Simulation summary

r2SCAN+rVV10 predicts that Mg3TeS2 (Cmc2_1, orthorhombic) has a total magnetic moment per atom of 0.00 μ_B/atom.
r2SCAN gives HfPtSi (F-43m, cubic) a density of 11.92 g/cc, a decomposition energy ΔEd (compound minus competing phases) of 54 meV per atom and an E_coh per atom of 6.68 eV atom⁻¹.